Formula & Symmetry & Case & Theory & Remark & Result \\
\hline
hydroxylated m-HfO₂(-111) slab with 2.3 singly coordinated and 2.3 bridge-bonded OH groups per nm² of surface & - & N atom (in C12H30N4W; bonded to 2 C and W, and to Hf of the surface; N-C 1.47 Å, N-W 2.14 Å, N-surface Hf 2.43 Å) of reacted W(NtBu)2(NMe2)2 (turned into C12H31N4OW (with OH from the slab, on Hf and O)), coverage 0.57 per nm² & PBEsol ΔSCF on r2SCAN+rVV10 geometries & not checked against measurements; other products may be lower & core-level N 1s binding-energy shift (relative to N bonded to 2 C and W in gaseous W(NtBu)2(NMe2)2) 0.03 eV \\
w-AlN & - & Zr_Al–Ge_Al complex, charge 0, atom: N with 3 Al at 1.80 to 2.00 Å and 1 Zr at 2.01 Å, 2.0 Å from the defect & PBEsol ΔSCF on r2SCAN geometries & such values missed their lab check & core-level N 1s binding-energy shift (relative to the perfect crystal) -1.35 eV \\
β-Si₃N₄(0001) (6.0 NH₂/nm², 6.0 NH/nm²) & - & N atom (in a molecule with no bond to the surface; bonded to 2 C and Zr; accepting an H bond from N; one of 3 alike) of intact adsorbed ZrCp(NMe2)3, coverage 0.67 per nm² & HSE06 ΔSCF on r2SCAN+rVV10 geometries & not checked against measurements & core-level N 1s binding-energy shift (relative to N bonded to 2 C and Zr in gaseous ZrCp(NMe2)3, a mean over 3 such atoms) -0.54 eV \\
hexagonal La₂O₃ & #164 & Si_La–N_O complex, charge 0, on the O site with 4 La at 2.37 to 2.45 Å, atom: N with 1 Si at 1.71 Å and 3 La at 2.50 to 2.62 Å, part of the defect & r2SCAN ΔSCF & such values missed their lab check & core-level N 1s binding-energy shift (relative to N on O's site at charge -1) 0.72 eV; initial-state part of the N 1s shift (relative to N on O's site at charge -1) 0.36 eV; final-state (screening) part of the N 1s shift (relative to N on O's site at charge -1) 0.36 eV \\
TiN(001)/a-Al₂O₃/TiN(001) (+5.2 O/nm²) & - & N atom (bonded to 6 Ti at 2.10 to 2.17 Å; 3.0 Å from the defect's centre; 2.1 Å into the electrode from the electrode's outer plane) at O on N's site (4.3 Å into the electrode from the electrode's outer plane) in a stack & LAK ΔSCF on r2SCAN geometries & atoms' shifts narrowly missed their lab check; one small model of the interface; the stack has a lower, rebuilt form & core-level N 1s binding-energy shift (relative to the same atom without the defect) 0.12 eV \\
α-Al₂O₃ & #167 & N_O–Ca_Al complex, charge 0, atom: N with 1 O at 1.60 Å, 3 Al at 1.87 to 1.93 Å and 1 Ca at 2.21 Å, part of the defect & HSE06 ΔSCF on r2SCAN geometries & such values missed their lab check & core-level N 1s binding-energy shift (relative to N on O's site at charge -1) 4.33 eV \\
bare Cu2O(111) & - & N atom (bonded to 2 C, and to Cu of the surface) of intact adsorbed pyridine, coverage 0.81 per nm² & PBEsol ΔSCF on r2SCAN+rVV10 geometries & not checked against measurements; another termination may be more stable; the surface is metastable, as it has a lower form; includes a rearrangement of the slab; less sure, as electrons probably drifted into a level that the hole pulls down & core-level N 1s binding-energy shift (relative to N bonded to 2 C in gaseous pyridine) 0.83 eV \\
gaseous dimethylamine (HNMe2) & - & N atom (bonded to H and 2 C), isolated molecule & all-electron r2SCAN ΔSCF on r2SCAN+rVV10 geometries & - & core-level N 1s binding-energy shift (relative to N bonded to 3 H in gaseous NH3) -0.65 eV \\
α-GaN & - & Gaᵢ–Ca_Ga complex, charge 0, atom: N with 3 Ga at 1.89 Å and 1 Ca at 2.21 Å, 2.2 Å from the defect & PBEsol ΔSCF on r2SCAN geometries & such values missed their lab check & core-level N 1s binding-energy shift (relative to the perfect crystal) -0.89 eV \\
bare Ru(0001) & - & N atom (in C2H6N; bonded to 2 C, and to 2 Ru of the surface) of the adsorbed product of the step Ta(NMe2)5 → Ta(NMe2)4* + NMe2*, coverage 0.99 per nm² & RPBE ΔSCF on r2SCAN+rVV10 geometries & not checked against measurements; the product may have lower forms & core-level N 1s binding-energy shift (relative to N bonded to 2 C and Ta in gaseous Ta(NMe2)5, a mean over 5 such atoms, after adding the adsorbate-free surface's work function) 0.66 eV \\
bare Ge(100), with buckled dimers (p(2×2)) & - & N atom (bonded to 2 C and Si) of intact adsorbed SiH3(NiPr2), coverage 0.78 per nm² & r2SCAN ΔSCF on r2SCAN+rVV10 geometries & not checked against measurements & core-level N 1s binding-energy shift (relative to N bonded to 2 C and Si in gaseous SiH3(NiPr2)) -0.21 eV; initial-state part of the N 1s shift (relative to N bonded to 2 C and Si in gaseous SiH3(NiPr2)) 1.49 eV; final-state (screening) part of the N 1s shift (relative to N bonded to 2 C and Si in gaseous SiH3(NiPr2)) -1.70 eV \\
Si3N4 on the polar faces of GaN & - & N atom (bonded to 4 Ga at 1.88 to 2.03 Å; 2.9 Å from the defect's centre; 3.2 Å into the GaN from the interface at the N face (000-1) of GaN) at interstitial H (charge +1; 5.2 Å into the GaN from the interface at the N face (000-1) of GaN) in a stack & PBEsol ΔSCF on HSE06 geometries & atoms' shifts narrowly missed their lab check; one small model of the interface & core-level N 1s binding-energy shift (relative to the same atom without the defect) 0.63 eV; initial-state part of the N 1s shift (relative to the same atom without the defect) 0.66 eV; final-state (screening) part of the N 1s shift (relative to the same atom without the defect) -0.03 eV \\
amorphous Ta₂O₅ with a surface OH density of 4.7 nm⁻² & - & N atom (in C4H12N2Ti; bonded to 2 C and Ti; one of 2 alike) of the adsorbed product of the step O-H* + O-Ti(NMe2)3* → (O)2Ti(NMe2)2* + HNMe2 (earlier: Ti(NMe2)4 binds at O-H and loses NMe2 as HNMe2), coverage 0.79 per nm² & r2SCAN ΔSCF on r2SCAN+rVV10 geometries & not checked against measurements; one small patch, and a learned potential made the glass; the surface is metastable, as it has a lower form; the product may have lower forms & core-level N 1s binding-energy shift (relative to N bonded to 2 C and Ti in gaseous Ti(NMe2)4) -0.52 eV; initial-state part of the N 1s shift (relative to N bonded to 2 C and Ti in gaseous Ti(NMe2)4) 0.43 eV; final-state (screening) part of the N 1s shift (relative to N bonded to 2 C and Ti in gaseous Ti(NMe2)4) -0.95 eV \\
0.5 ML O(3-fold hollow)/Mo(110)-(2×1) & - & N atom (in C2H6N; bonded to 2 C, and to 2 Mo of the surface) of reacted HfCp(NMe2)3 (split into C9H17HfN2 (on Mo and O) and C2H6N (on Mo)), coverage 0.89 per nm² & r2SCAN ΔSCF on r2SCAN+rVV10 geometries & not checked against measurements; other products may be lower & core-level N 1s binding-energy shift (relative to N bonded to 2 C and Hf in gaseous HfCp(NMe2)3, a mean over 3 such atoms, after adding the adsorbate-free surface's work function) 0.55 eV; initial-state part of the N 1s shift (relative to N bonded to 2 C and Hf in gaseous HfCp(NMe2)3, a mean over 3 such atoms, after adding the adsorbate-free surface's work function) 2.91 eV; final-state (screening) part of the N 1s shift (relative to N bonded to 2 C and Hf in gaseous HfCp(NMe2)3, a mean over 3 such atoms, after adding the adsorbate-free surface's work function) -2.36 eV \\
bare (010) surface of NiSi (space group Pnma, b < a and b < c) & - & N atom (bonded to H and 2 Si, and to Si of the surface) of intact adsorbed SiMe3(NHSiMe3), coverage 0.44 per nm² & r2SCAN ΔSCF on r2SCAN+rVV10 geometries & not checked against measurements; the thin slab distorts; the surface is metastable, as it has a lower form; at best metastable, as a reacted form is lower & core-level N 1s binding-energy shift (relative to N bonded to H and 2 Si in gaseous SiMe3(NHSiMe3), after adding the adsorbate-free surface's work function) 1.12 eV; initial-state part of the N 1s shift (relative to N bonded to H and 2 Si in gaseous SiMe3(NHSiMe3), after adding the adsorbate-free surface's work function) 3.57 eV; final-state (screening) part of the N 1s shift (relative to N bonded to H and 2 Si in gaseous SiMe3(NHSiMe3), after adding the adsorbate-free surface's work function) -2.45 eV \\
GaN with SiO₂ films on its polar faces & - & N atom (bonded to 1 Si at 1.76 Å and 3 Ga at 1.98 to 2.04 Å; bonded to the added Si; 1.4 Å into the GaN from the interface at the Ga face (0001) of GaN) at a Ga dangling bond (backed by three N) with Si in place of the Ga (charge +1; spin moment 1 μB; 0.9 Å into the GaN from the interface at the Ga face (0001) of GaN) in a stack & PBEsol ΔSCF on HSE06 geometries & atoms' shifts narrowly missed their lab check; one small model of the interface; the mean of any spin-split line & core-level N 1s binding-energy shift (relative to the same atom without the defect) 0.95 eV \\
clean (10-10) surface of wurtzite ZnO & - & N atom (in H3N2; bonded to 2 H and N, and to Zn of the surface) of the adsorbed product of the step N2H4 → NHNH2* + H* (N2H4 dissociates at a bond to H), coverage 0.75 per nm² & HSE06 ΔSCF on r2SCAN+rVV10 geometries & not checked against measurements; the product may have lower forms & core-level N 1s binding-energy shift (relative to N bonded to 2 H and N in gaseous N2H4) -0.48 eV \\
0.5 ML O(3-fold hollow)/W(110)-(2×1) & - & N atom (in C6H18N3Ti; bonded to 2 C and Ti; one of 2 alike) of the adsorbed product of the step Ti(NMe2)4 → Ti(NMe2)3* + NMe2*, coverage 0.88 per nm² & RPBE ΔSCF on r2SCAN+rVV10 geometries & not checked against measurements; the product may have lower forms & core-level N 1s binding-energy shift (relative to N bonded to 2 C and Ti in gaseous Ti(NMe2)4, after adding the adsorbate-free surface's work function) -0.01 eV \\
α-cristobalite SiO₂(101) with 4.9 Q³ silanols/nm² & - & N atom (in C2H9N2Si; bonded to 2 H and Si; accepting an H bond from O, donating an H bond to O) of the adsorbed product of the step O-SiH(NMe2)2* + NH3 → O-SiH(NH2)(NMe2)* + HNMe2 (earlier: SiH(NMe2)3 binds at O-H and loses NMe2 as HNMe2), coverage 0.61 per nm² & r2SCAN ΔSCF on r2SCAN+rVV10 geometries & not checked against measurements; the product may have lower forms & core-level N 1s binding-energy shift (relative to N bonded to 3 H in gaseous NH3) -0.71 eV; initial-state part of the N 1s shift (relative to N bonded to 3 H in gaseous NH3) 1.10 eV; final-state (screening) part of the N 1s shift (relative to N bonded to 3 H in gaseous NH3) -1.81 eV \\
bare GaAs (110) substrate & - & N atom (bonded to 3 H, and to Ga of the surface) of intact adsorbed NH3, coverage 0.74 per nm² & r2SCAN ΔSCF on r2SCAN+rVV10 geometries & not checked against measurements & core-level N 1s binding-energy shift (relative to N bonded to 3 H in gaseous NH3) -0.12 eV; initial-state part of the N 1s shift (relative to N bonded to 3 H in gaseous NH3) 2.86 eV; final-state (screening) part of the N 1s shift (relative to N bonded to 3 H in gaseous NH3) -2.98 eV \\
pseudomorphic Al₀.₂₅Ga₀.₇₅N/GaN(0001) & - & N atom (bonded to 1 H at 1.00 Å and 3 Ga at 1.95 to 1.96 Å; bonded to the added H; 3.8 Å into the GaN from the interface at the N face (000-1) of GaN) at interstitial H (charge +1; 2.8 Å into the GaN from the interface at the N face (000-1) of GaN) in a stack & PBEsol ΔSCF on HSE06 geometries & atoms' shifts narrowly missed their lab check; one small model of the interface; the alloy is an ordered stand-in & core-level N 1s binding-energy shift (relative to the mean line inside the GaN without the defect) 1.07 eV; initial-state part of the N 1s shift (relative to the mean line inside the GaN without the defect) 0.68 eV; final-state (screening) part of the N 1s shift (relative to the mean line inside the GaN without the defect) 0.39 eV \\
bare InP (110) substrate & - & N atom (in C6H18N3Ti; bonded to 2 C and Ti; one of 2 alike) of the adsorbed product of the step Ti(NMe2)4 → Ti(NMe2)3* + NMe2*, coverage 0.68 per nm² & PBEsol ΔSCF on r2SCAN+rVV10 geometries & not checked against measurements; the product may have lower forms & core-level N 1s binding-energy shift (relative to N bonded to 2 C and Ti in gaseous Ti(NMe2)4) 0.57 eV \\
hydroxylated monoclinic ZrO2(-111), with 4.5 bridging OH per nm² & - & N atom (bonded to 2 C and Sn, and to Zr of the surface; one of 2 alike) of intact adsorbed Sn(NMe2)4, coverage 0.75 per nm² & PBEsol ΔSCF on r2SCAN+rVV10 geometries & not checked against measurements; a bond of the surface opens & core-level N 1s binding-energy shift (relative to N bonded to 2 C and Sn in gaseous Sn(NMe2)4) -0.49 eV \\
adsorbate-free Si(100) with buckled Si-Si dimers in a p(2×2) arrangement & - & N atom (in C9H17HfN2; bonded to 2 C and Hf, and to Si of the surface) of the adsorbed product of the step HfCp(NMe2)3 → Hf(C5H5)(NMe2)2* + NMe2*, coverage 0.85 per nm² & r2SCAN ΔSCF on r2SCAN+rVV10 geometries & not checked against measurements; the product may have lower forms & core-level N 1s binding-energy shift (relative to N bonded to 2 C and Hf in gaseous HfCp(NMe2)3, a mean over 3 such atoms) 1.59 eV; initial-state part of the N 1s shift (relative to N bonded to 2 C and Hf in gaseous HfCp(NMe2)3, a mean over 3 such atoms) 3.27 eV; final-state (screening) part of the N 1s shift (relative to N bonded to 2 C and Hf in gaseous HfCp(NMe2)3, a mean over 3 such atoms) -1.68 eV \\
Si₃N₄/Si(001) stack & - & N atom (bonded to 1 H at 1.02 Å and 2 Si at 1.72 to 1.74 Å; bonded to the added H; 0.1 Å into the amorphous Si3N4 from the interface) at interstitial H (charge +1; 0.9 Å into the amorphous Si3N4 from the interface) in a stack & r2SCAN ΔSCF on HSE06 geometries & atoms' shifts narrowly missed their lab check; one small model of the interface; a bond of the stack has broken & core-level N 1s binding-energy shift (relative to the mean line inside the amorphous Si3N4 without the defect) 0.21 eV \\
bare TiN (100) substrate & - & N atom (in C2H6N; bonded to 2 C, and to Ti of the surface) of the adsorbed product of the step Zr(NMe2)4 → Zr(NMe2)3* + NMe2*, coverage 0.86 per nm² & PBEsol ΔSCF on r2SCAN+rVV10 geometries & not checked against measurements; the program warned about the relaxation's electronic state; the product may have lower forms; the hole is probably overscreened in this small cell & core-level N 1s binding-energy shift (relative to N bonded to 2 C and Zr in gaseous Zr(NMe2)4, after adding the adsorbate-free surface's work function) -2.05 eV \\
amorphous InGaZnO₄ with a surface OH density of 6.9 nm⁻² & - & N atom (bonded to 2 C and Zr, and to Ga of the surface; N-C 1.47 Å, N-Zr 2.35 Å, N-surface Ga 2.16 Å) of intact adsorbed ZrCp(NMe2)3, coverage 0.86 per nm² & PBEsol ΔSCF on r2SCAN+rVV10 geometries & not checked against measurements; one small patch, and a learned potential made the glass; the surface is metastable, as it has a lower form; at best metastable, as a reacted form is lower & core-level N 1s binding-energy shift (relative to N bonded to 2 C and Zr in gaseous ZrCp(NMe2)3, a mean over 3 such atoms) 0.18 eV \\
pristine Rh(111) & - & N atom (in NH; bonded to H, and to 3 Rh of the surface) of the adsorbed product of the step NH2* → NH* + H* (earlier: NH2 is adsorbed alone), coverage 1.01 per nm² & PBEsol ΔSCF on r2SCAN+rVV10 geometries & not checked against measurements; the product may have lower forms & core-level N 1s binding-energy shift (relative to N bonded to 3 H in gaseous NH3, after adding the adsorbate-free surface's work function) -2.37 eV \\
SiO2 on Si3N4 & - & N atom (bonded to 3 Si at 1.67 to 1.75 Å; bonded to the added Si; 6.4 Å into the amorphous Si3N4 from the other interface) at interstitial Si (charge +2; 6.8 Å into the amorphous Si3N4 from the interface) in a stack & HSE06 ΔSCF & atoms' shifts narrowly missed their lab check; one small model of the interface; includes a wider rearrangement of the stack; a bond of the stack has broken; not converged with the cell's size & core-level N 1s binding-energy shift (relative to the mean line inside the amorphous Si3N4 without the defect) 0.56 eV \\
amorphous ZrO2 between TiN(001) electrodes with 5.2 more O per nm² & - & N atom (bonded to 1 N at 1.41 Å and 4 Ti at 2.02 to 2.26 Å; 2.7 Å from the defect's centre; in the electrode's outer plane) at interstitial O (2.3 Å into the electrode from the electrode's outer plane) in a stack & PBEsol ΔSCF on r2SCAN geometries & atoms' shifts narrowly missed their lab check; one small model of the interface; includes a wider rearrangement of the stack; atoms move off their sites & core-level N 1s binding-energy shift (relative to the same atom without the defect) 1.10 eV; initial-state part of the N 1s shift (relative to the same atom without the defect) 0.79 eV; final-state (screening) part of the N 1s shift (relative to the same atom without the defect) 0.31 eV \\
bare, unpassivated (001) surface of the C54 polymorph of TiSi₂ & - & N atom (in C9H24N3Ti; bonded to 2 C and Ti, and to Ti of the surface) of reacted Ti(NEtMe)4 (split into C9H24N3Ti (on Si and Ti) and C3H8N (on Ti)), coverage 0.64 per nm² & PBEsol ΔSCF on r2SCAN+rVV10 geometries & not checked against measurements; the thin slab distorts; the surface is metastable, as it has a lower form; other products may be lower & core-level N 1s binding-energy shift (relative to N bonded to 2 C and Ti in gaseous Ti(NEtMe)4, after adding the adsorbate-free surface's work function) -0.51 eV \\
Al₀.₂₅Ga₀.₇₅N with SiO₂ films on its polar faces & - & N atom (bonded to 1 Si at 1.80 Å and 3 Ga at 2.00 to 2.02 Å; 3.3 Å from the defect's centre; 0.5 Å into the Al0.25Ga0.75N from the interface at the N face (000-1) of Al0.25Ga0.75N) at an N dangling bond (backed by two Al and one Ga) with O in place of the N (charge 0; 1.0 Å into the Al0.25Ga0.75N from the interface at the N face (000-1) of Al0.25Ga0.75N) in a stack & PBEsol ΔSCF on HSE06 geometries & atoms' shifts narrowly missed their lab check; one small model of the interface & core-level N 1s binding-energy shift (relative to the same atom without the defect) 0.12 eV; initial-state part of the N 1s shift (relative to the same atom without the defect) 0.14 eV; final-state (screening) part of the N 1s shift (relative to the same atom without the defect) -0.02 eV \\